{"formula": "Pm-3m SrTiO3(100) on I-42m Cu2CdGeSe4(001)", "xc": "r2SCAN+rVV10 with HSE06 band edges", "valence band offset ΔE_v (positive if lower in Cu₂CdGeSe₄) [eV]": -1.63, "conduction band offset ΔE_c (positive if lower in Cu₂CdGeSe₄) [eV]": 0.88}
{"formula": "zinc-blende AlSb(110)/tetragonal CdSnAs₂(110)", "xc": "r2SCAN+rVV10 with dielectric-dependent hybrid r2SCAN band edges", "remark": "not checked against measurements", "valence band offset ΔE_v (positive if lower in CdSnAs₂) [eV]": 0.10, "conduction band offset ΔE_c (positive if lower in CdSnAs₂) [eV]": 1.59}
{"formula": "P-4m2 AlInAs2(100) [zincblende (110)] on P-4m2 InGaAs2(112) [zincblende (110)], fit 3", "xc": "DFT-HSE06", "remark": "not checked against measurements", "valence band offset ΔE_v (positive if lower in InGaAs₂) [eV]": -0.23, "conduction band offset ΔE_c (positive if lower in InGaAs₂) [eV]": 0.60}
{"formula": "trigonal Rb₂PtC₂(10-10)/tetragonal CdGeAs₂(100)", "xc": "r2SCAN+rVV10 with HSE06 band edges", "valence band offset ΔE_v (positive if lower in CdGeAs₂) [eV]": -0.04, "conduction band offset ΔE_c (positive if lower in CdGeAs₂) [eV]": 0.99}
{"formula": "tetragonal MgSiAs₂(110)/tetragonal CdGeAs₂(110)", "xc": "r2SCAN+rVV10 with dielectric-dependent hybrid r2SCAN band edges", "remark": "this method missed its lab check", "valence band offset ΔE_v (positive if lower in CdGeAs₂) [eV]": -0.70, "conduction band offset ΔE_c (positive if lower in CdGeAs₂) [eV]": 0.81}
{"formula": "tetragonal MgF₂(100)/cubic GaAs(100)", "xc": "r2SCAN+rVV10 with HSE06 band edges", "valence band offset ΔE_v (positive if lower in GaAs) [eV]": -7.11, "conduction band offset ΔE_c (positive if lower in GaAs) [eV]": 1.21}
{"formula": "I-42d CuInTe2(110) on F-43m LuNiSb(110)", "xc": "r2SCAN+rVV10 with HSE06 band edges", "valence band offset ΔE_v (positive if lower in LuNiSb) [eV]": -0.90, "conduction band offset ΔE_c (positive if lower in LuNiSb) [eV]": -0.41}
{"formula": "tetragonal Pb₂ZrTiO₆(110) [perovskite (100)]/rock-salt KF(100)", "xc": "r2SCAN+rVV10 with HSE06 band edges", "valence band offset ΔE_v (positive if lower in KF) [eV]": 4.73}
{"formula": "rhombohedral InF₃(01-12)/cubic CoCr₂O₄(111)", "xc": "r2SCAN+rVV10 with HSE06 band edges", "valence band offset ΔE_v (positive if lower in CoCr₂O₄) [eV]": -4.09, "conduction band offset ΔE_c (positive if lower in CoCr₂O₄) [eV]": -1.50}
{"formula": "palmierite-type Ba₃V₂O₈(01-12)/orthorhombic Bi₂TeO₅(100)", "xc": "r2SCAN+rVV10 with HSE06 band edges", "valence band offset ΔE_v (positive if lower in Bi₂TeO₅) [eV]": -0.73, "conduction band offset ΔE_c (positive if lower in Bi₂TeO₅) [eV]": 1.53}
{"formula": "trigonal La₂O₃(01-11)/cubic LaN(100)", "xc": "r2SCAN+rVV10 with HSE06 band edges", "valence band offset ΔE_v (positive if lower in LaN) [eV]": -2.65, "conduction band offset ΔE_c (positive if lower in LaN) [eV]": 1.98}
{"formula": "Fm-3m PbSe(100) on P-4m2 AlInP2(100) [zincblende (110)]", "xc": "r2SCAN+rVV10 with HSE06 band edges", "valence band offset ΔE_v (positive if lower in AlInP₂) [eV]": 0.68}
{"formula": "tetragonal CuInSe₂(101)/tetragonal ZnGeAs₂(101), coincidence cell 2", "xc": "r2SCAN+rVV10", "remark": "this method missed its lab check", "valence band offset ΔE_v (positive if lower in ZnGeAs₂) [eV]": -0.21, "conduction band offset ΔE_c (positive if lower in ZnGeAs₂) [eV]": -0.79}
{"formula": "orthorhombic AlInN₂(010) [wurtzite (10-10)]/rhombohedral NaBiO₃(0001)", "xc": "r2SCAN+rVV10 with HSE06 band edges", "valence band offset ΔE_v (positive if lower in NaBiO₃) [eV]": 1.88, "conduction band offset ΔE_c (positive if lower in NaBiO₃) [eV]": 1.76}
{"formula": "R3m GeTe(11-20) on R-3m CuInO2(01-12)", "xc": "r2SCAN+rVV10 with HSE06 band edges", "valence band offset ΔE_v (positive if lower in CuInO₂) [eV]": 1.32, "conduction band offset ΔE_c (positive if lower in CuInO₂) [eV]": 0.34}
{"formula": "orthorhombic TiP₂S₆(100)/tetragonal Cs₂HgO₂(110)", "xc": "r2SCAN+rVV10 with HSE06 band edges", "valence band offset ΔE_v (positive if lower in Cs₂HgO₂) [eV]": -0.84, "conduction band offset ΔE_c (positive if lower in Cs₂HgO₂) [eV]": -1.92}
{"formula": "tetragonal BaTe₂(101)/orthorhombic MoO₃(100)", "xc": "r2SCAN+rVV10 with HSE06 band edges", "valence band offset ΔE_v (positive if lower in MoO₃) [eV]": 2.82, "conduction band offset ΔE_c (positive if lower in MoO₃) [eV]": 0.70}
{"formula": "orthorhombic RuP₂(101)/SnSe(010) [Cmcm]", "xc": "r2SCAN+rVV10 with HSE06 band edges", "valence band offset ΔE_v (positive if lower in SnSe) [eV]": -0.37, "conduction band offset ΔE_c (positive if lower in SnSe) [eV]": 0.18}
{"formula": "tetragonal Ba₂HfS₄(001)/monoclinic YTaO₄(11-1)", "xc": "r2SCAN+rVV10 with HSE06 band edges", "valence band offset ΔE_v (positive if lower in YTaO₄) [eV]": 2.57, "conduction band offset ΔE_c (positive if lower in YTaO₄) [eV]": -1.44}
{"formula": "tetragonal Si₃Ge(110) [diamond structure (100)]/chalcopyrite MgGeP₂(100), coincidence cell 2", "xc": "DFT-HSE06", "remark": "not checked against measurements", "valence band offset ΔE_v (positive if lower in MgGeP₂) [eV]": 0.59, "conduction band offset ΔE_c (positive if lower in MgGeP₂) [eV]": -0.65}
{"formula": "tetragonal CdSiAs₂(110)/tetragonal AgInS₂(110), coincidence cell 3", "xc": "DFT-HSE06", "remark": "this method missed its lab check", "valence band offset ΔE_v (positive if lower in AgInS₂) [eV]": 0.59, "conduction band offset ΔE_c (positive if lower in AgInS₂) [eV]": 0.59}
{"formula": "cubic LiBr(110)/orthorhombic PbO(100)", "xc": "r2SCAN+rVV10 with HSE06 band edges", "valence band offset ΔE_v (positive if lower in PbO) [eV]": -1.83, "conduction band offset ΔE_c (positive if lower in PbO) [eV]": 1.40}
{"formula": "tetragonal ZnSiAs₂(100)/cubic Ge(100), coincidence cell 3", "xc": "r2SCAN+rVV10", "remark": "this method missed its lab check", "valence band offset ΔE_v (positive if lower in Ge) [eV]": -0.36, "conduction band offset ΔE_c (positive if lower in Ge) [eV]": 0.60}
{"formula": "orthorhombic AlGaN₂(010) [wurtzite (10-10)]/tetragonal ZnF₂(110)", "xc": "r2SCAN+rVV10 with HSE06 band edges", "valence band offset ΔE_v (positive if lower in ZnF₂) [eV]": 2.29, "conduction band offset ΔE_c (positive if lower in ZnF₂) [eV]": 0.52}
{"formula": "tetragonal Ba₂SnO₄(001)/orthorhombic PbCl₂(100)", "xc": "r2SCAN+rVV10 with HSE06 band edges", "valence band offset ΔE_v (positive if lower in PbCl₂) [eV]": 3.29}
{"formula": "monoclinic AlGa₃N₄(010) [wurtzite (11-20)]/4H SiC(11-20)", "xc": "r2SCAN+rVV10 with HSE06 band edges", "valence band offset ΔE_v (positive if lower in SiC) [eV]": -1.32, "conduction band offset ΔE_c (positive if lower in SiC) [eV]": -0.73}
{"formula": "P4/nmm LaCuOSe(101) on P-3m1 Pr2O2S(01-11)", "xc": "r2SCAN+rVV10 with HSE06 band edges", "remark": "4f levels left out", "valence band offset ΔE_v (positive if lower in Pr₂O₂S) [eV]": 1.26, "conduction band offset ΔE_c (positive if lower in Pr₂O₂S) [eV]": 0.01}
{"formula": "tetragonal AgGaSe₂(101)/tetragonal AgAlSe₂(101)", "xc": "DFT-HSE06", "remark": "not checked against measurements", "valence band offset ΔE_v (positive if lower in AgAlSe₂) [eV]": 0.26, "conduction band offset ΔE_c (positive if lower in AgAlSe₂) [eV]": -0.65}
{"formula": "orthorhombic CaNb₂O₄(100)/tetragonal BaZrN₂(001)", "xc": "r2SCAN+rVV10 with HSE06 band edges", "valence band offset ΔE_v (positive if lower in BaZrN₂) [eV]": 0.88, "conduction band offset ΔE_c (positive if lower in BaZrN₂) [eV]": 0.99}
{"formula": "orthorhombic BaSiO₃(001)/triclinic HfZrO₄(110) [baddeleyite (110)]", "xc": "r2SCAN+rVV10 with HSE06 band edges", "valence band offset ΔE_v (positive if lower in HfZrO₄) [eV]": -1.13, "conduction band offset ΔE_c (positive if lower in HfZrO₄) [eV]": -0.04}
{"formula": "orthorhombic RuP₂(010)/rhombohedral LaAlO₃(11-20)", "xc": "r2SCAN+rVV10 with HSE06 band edges", "valence band offset ΔE_v (positive if lower in LaAlO₃) [eV]": 1.72, "conduction band offset ΔE_c (positive if lower in LaAlO₃) [eV]": -2.48}
{"formula": "chalcopyrite MgGeP₂(110)/tetragonal ZnSiAs₂(110)", "xc": "r2SCAN+rVV10 with HSE06 band edges", "remark": "not checked against measurements", "valence band offset ΔE_v (positive if lower in ZnSiAs₂) [eV]": -0.69, "conduction band offset ΔE_c (positive if lower in ZnSiAs₂) [eV]": -0.29}